Simulation summary

transition-state theory with Eckart tunneling on ωB97M-V//ωB97X-D3(BJ) predicts that the gas-phase ligand-exchange reaction SiHBr3 + SiH4 → SiH2Br2 + SiH3Br (remark: not checked against measurements) has a log10 of the reaction probability per collision (100 °C, high-pressure limit) of -29.7, a log10 of the reaction probability per collision (200 °C, high-pressure limit) of -24.2, a log10 of the reaction probability per collision (300 °C, high-pressure limit) of -20.6 and a log10 of the reaction probability per collision (400 °C, high-pressure limit) of -18.0.